Q: What does DFT (r2SCAN) give for rhombohedral Ca$_2$Pd$_3$Sn [R$\bar{3}$m]?
A: The 400–700 nm absorption cross section per volume of a sphere in water in the small-particle limit is 29 μm²/μm³ and the 700–1350 nm absorption cross section per volume of a sphere in water in the small-particle limit is 4.9 μm²/μm³.

Q: What does DFT (r2SCAN) give for hexagonal AgIrS$_2$ [P6$_3$/mmc]?
A: The conduction-band effective mass is 0.35 mₑ.

Q: What does DFT (r2SCAN) give for tetragonal Ba$_2$CuAl$_7$ [P$\bar{4}$m2]?
A: The EFG tensor eigenvalue V$_{zz}$ for Ba is -2.85 ×10²¹ V/m², the EFG asymmetry parameter η at the Ba site is 0.72, the Ba NQCC (absolute value) is 16.3 MHz, the highest NQR transition frequency for Ba is 8.82 MHz, the EFG tensor eigenvalue V$_{zz}$ for Cu is -1.38 ×10²¹ V/m² and the EFG asymmetry parameter η at the Cu site is 0.00.

Task: estimate the DFT (r2SCAN) result for KNaPtF6 [P312].
Answer: convex hull distance ΔE$_{hull}$ 20 meV atom⁻¹, cohesive energy 3.76 eV per atom, mass density 4.03 g/cm3 and SOC-corrected formation energy -2.341 eV per atom

Q: What does DFT (r2SCAN) give for tetragonal TiNb$_{14}$In [P4/mmm]?
A: The colour parameter L* is 81, the CIELAB a* (+ red, − green) is 5, the color parameter b* is 5 and the chroma (C*$_{ab}$) is 7.

Q: What does DFT (r2SCAN) give for orthorhombic Ca$_3$Zn$_2$Si$_3$ [Cmcm]?
A: The mean Bader charge on calcium atoms is 1.38 e, the mean Bader charge on zinc atoms is -0.36 e and the mean Bader charge on silicon atoms is -1.14 e.

Q: What does r2SCAN+U give for GdV2O4 [C2]?
A: The number of 5d electrons per gadolinium atom in filled states is 1.2, the DOS-weighted average of E − E$_{VBM}$ over occupied Gd 5d states is -5.07 eV, the number of 4f electrons per gadolinium atom in filled states is 7.1, the DOS-weighted average of E − E$_{VBM}$ over occupied Gd 4f states is -4.07 eV, the number of 3d electrons per vanadium atom in filled states is 3.3 and the DOS-weighted average of E − E$_{VBM}$ over occupied V 3d states is -1.90 eV.

Task: estimate the DFT (r2SCAN) result for Ac2MgMnS6 [P21/c].
Answer: minimum Mn–S interatomic distance 2.36 Å, minimum Mg–S interatomic distance 2.53 Å and minimum Ac–S interatomic distance 2.99 Å

Q: What does r2SCAN+rVV10 give for orthorhombic Ba$_2$SrTe$_3$ [Immm]?
A: The number of 5p electrons per barium atom in filled states is 6.0, the DOS-weighted average of E − E$_{VBM}$ over occupied Ba 5p states is -12.55 eV, the number of 5s electrons per tellurium atom in filled states is 1.9, the DOS-weighted average of E − E$_{VBM}$ over occupied Te 5s states is -9.41 eV, the number of 5p electrons per tellurium atom in filled states is 5.4 and the DOS-weighted average of E − E$_{VBM}$ over occupied Te 5p states is -1.06 eV.

Task: estimate the r2SCAN+rVV10 result for LaY2ScAs4 [P2/m].
Answer: unscreened Drude plasma energy 1.56 eV, lowest bare plasma energy over all polarisations 1.51 eV, lowest-energy plasmon 15.94 eV, α$_s$ (opaque sample) 61 %, daylight transmittance of a 10 nm film 38 % and hyperbolic window width 0.00 eV

Q: What does DFT (r2SCAN) give for tetragonal ZrMn$_2$Ni$_9$ [P4/mmm]?
A: The minimum Mn–Ni interatomic distance is 2.50 Å, the nearest-neighbour Ni–Ni distance is 2.50 Å and the minimum Zr–Ni interatomic distance is 2.56 Å.

Q: What does DFT (r2SCAN) give for orthorhombic Ti$_3$RhIr$_2$ [Cmmm]?
A: The D(E$_F$) with spin-orbit interaction is 0.99 per eV per atom and the E$_{coh}$ with spin-orbit coupling is 6.21 eV per atom.

Task: estimate the hybrid DFT (HSE06) result for trigonal Mg$_5$O$_4$(OH)$_2$ [P$\bar{3}$m1].
Answer: calculated bandgap energy 6.01 eV

Task: estimate the DFT (r2SCAN) result for orthorhombic CmSi$_3$N$_5$ [P2$_1$2$_1$2$_1$].
Answer: ⟨V$_{Bader}$⟩(Cm) 18.3 Å^3, average Bader volume per Si atom 3.1 Å^3 and average Bader volume per N atom 15.2 Å^3

Task: estimate the r2SCAN+rVV10 result for rhombohedral Ag$_3$IrBr$_8$ [R$\bar{3}$m].
Answer: Im ε$_{inter}$ at ħω = 3 eV 0.83 and Im ε$_{inter}$ at ħω = 5 eV 3.3

Task: estimate the r2SCAN+rVV10 result for trigonal CsRbNbCl$_6$ [P$\bar{3}$1c].
Answer: average Bader volume per Cs atom 38.4 Å^3, average Bader volume per Rb atom 29.4 Å^3, average Bader volume per Nb atom 12.1 Å^3 and average Bader volume per Cl atom 34.2 Å^3